Simulation summary

r²SCAN gives the recoil ejection of OSiF2(OH) from the surface of rearranged amorphous SiO₂ with free OH, then modified by adding 5.5 HF per nm² (outward momentum normal to the surface imparted to the entire OSiF₂(OH) moiety, attached via 1 O–Si bond with its O lying 2.54 Å beneath the topmost atom, 1.45 nm² simulation cell, 0 K) (remark: not checked against measurements; a learned potential made the glass) an energy to remove a neutral OSiF₂(OH) fragment to infinity without any relaxation of 7.58 eV.

GGA-PBEsol predicts that the band of the W-F stretch of F bonded to Hf and W (mixed with the Hf-F stretch of F bonded to Hf and W; skeletal bend at W bonded to five F and two O; one mode per cell) at the reacting site after the step O-H* + WF6 → O-WF5* + HF on hydroxylated m-HfO₂(1̄11) surface (OH coverage: 2.3 nm⁻² terminal, 2.3 nm⁻² bridging) (1.3 nm² surface cell) (remark: such values missed their lab check in r2SCAN+rVV10; other bonds also changed, which the equation doesn't show; the product may have lower forms) has a harmonic normal-mode frequency of 391 1/cm.